DFT results

According to vdW-DF-cx, BaRh6Si4 in P-6m2 has a formation energy of -0.83 eV/atom.

According to SevenNet-l3i5 (machine-learned potential), Ge2LaPtSi in I4mm, tetragonal has a formation energy of -0.77 eV/atom.

According to DFT-HSE06, B2GaP2Sb in P3m1, trigonal (remark: doubtful: it includes the strain energy of another functional's geometry) has a formation energy of -0.01 eV/atom.

According to r2SCAN+D3(BJ), NbW3S2Se6 in P3m1 has a formation energy of -0.78 eV/atom.

At the DFT-HSE06 level, Cl4CsCu2Tl in I222, orthorhombic shows a formation energy of -1.14 eV/atom.

At the DFT-r2SCAN level, Al3Au4GaMg4 in P-43m, cubic shows a formation energy of -0.45 eV/atom.

According to DFT-PBEsol, MgS3Zn2 in P3m1, trigonal has a formation energy of -1.01 eV/atom.

According to r2SCAN+SOC, BaCa2MgSr2 in I-4m2, tetragonal has a formation energy of 0.00 eV/atom.